Computed values

We ran DFT (PBEsol) on a substitutional Mn dopant in hexagonal diamond Si (1 out of 72) and found that its total spin magnetic moment of the cell is 3 Bohr magnetons and its largest atomic spin magnetic moment is 2.899 Bohr magnetons.
We ran HSEsol on Co at the Nb position in delta′-NbN [P6$_{3}$/mmc] (1 out of 24) and found that its total spin magnetic moment of the cell is 3.317 Bohr magnetons and its largest atomic spin magnetic moment is 2.334 Bohr magnetons.
When Gd at the Ba position in CsLi$_{2}$BaBr$_{5}$ [P4/mmm] (1 out of 4) is calculated with r2SCAN meta-GGA, the total spin magnetic moment of the cell is 7.911 Bohr magnetons and the largest atomic spin magnetic moment is 7.556 Bohr magnetons.
When Sb at the Zn position in wurtzite-stannite Cu$_{2}$ZnSiSe$_{4}$ (1 out of 4) is calculated with r2SCAN meta-GGA, the total spin magnetic moment of the cell is 1 Bohr magnetons and the largest atomic spin magnetic moment is 0.334 Bohr magnetons.
When a neutral Sr monovacancy (10-fold site) in Sr$_{3}$Cr$_{2}$O$_{8}$ [C2] (26-atom simulation cell) is calculated with HSE06 hybrid DFT, the total spin magnetic moment of the cell is 2 Bohr magnetons and the largest atomic spin magnetic moment is 0.837 Bohr magnetons.
We ran r2SCAN meta-GGA on Ag substituting for Zn (site 2 of 2) in MgZn4O5 [Immm] (1 in 20) and found that its total spin magnetic moment of the cell is 1 Bohr magnetons and its largest atomic spin magnetic moment is 0.412 Bohr magnetons.
We ran r2SCAN meta-GGA on a neutral La interstitial in NaSrLaBr6 [P3] (27-atom cell) and found that its total spin magnetic moment of the cell is 3 Bohr magnetons and its largest atomic spin magnetic moment is 0.718 Bohr magnetons.
When Cu substituting for Cd (site 4 of 4) in Cd2HgS3 [Cm] (1 in 12) is calculated with DFT (PBEsol) (remark: doubtful), the total spin magnetic moment of the cell is 0.243 Bohr magnetons and the largest atomic spin magnetic moment is 0.078 Bohr magnetons.
We ran DFT-LDA on a neutral In monovacancy (site 5 of 6) in In$_{6}$PAs$_{4}$Sb [P3m1] (36-atom simulation cell) (remark: doubtful) and found that its total spin magnetic moment of the cell is 0.376 Bohr magnetons and its largest atomic spin magnetic moment is 0.050 Bohr magnetons.
We ran DD-RSH-CAM on a neutral Li interstitial in Sc2Br2Cl [C2/m] (30-atom cell) (remark: doubtful: a missing or small moment may come from starting with too little spin, or none) and found that its total spin magnetic moment of the cell is 0.000 Bohr magnetons and its largest atomic spin magnetic moment is 0.076 Bohr magnetons.
We ran HSE06+SOC on a neutral Na-on-Ir antisite in NaBaIrH6 [F-43m] (72-atom cell) and found that its total spin magnetic moment of the cell is 1.966 Bohr magnetons and its maximum absolute local orbital moment is 0.005 Bohr magnetons.
When Na at the Ca position (site 3 of 3) in Ca$_{5}$ZnO$_{6}$ [C2/m] (1 out of 20) is calculated with WC (remark: doubtful: the moment doesn't fit the electron count, so bands are partly filled on this k-mesh), the total spin magnetic moment of the cell is 0.726 Bohr magnetons and the largest atomic spin magnetic moment is 0.046 Bohr magnetons.
When Zn at the Au position (4-fold site) in KAuH$_{3}$ [I4/mmm] (1 out of 8) is calculated with r2SCAN meta-GGA (remark: doubtful), the total spin magnetic moment of the cell is 0.333 Bohr magnetons and the largest atomic spin magnetic moment is 0.055 Bohr magnetons.
We ran r2SCAN meta-GGA on a neutral Li interstitial in Cs2PaF7 [C2/c] (40-atom cell) and found that its total spin magnetic moment of the cell is 1 Bohr magnetons and its largest atomic spin magnetic moment is 0.441 Bohr magnetons.
When a neutral H interstitial defect in SnTiF$_{6}$ [C2/c] (48-atom simulation cell) is calculated with DFT (PBEsol), the total spin magnetic moment of the cell is 1 Bohr magnetons and the largest atomic spin magnetic moment is 0.209 Bohr magnetons.
When In substituting for Cd in Rb2CdZnF6 [Fm-3m] (1 in 4) is calculated with DFT (PBEsol) (remark: doubtful), the total spin magnetic moment of the cell is 0.407 Bohr magnetons and the largest atomic spin magnetic moment is 0.095 Bohr magnetons.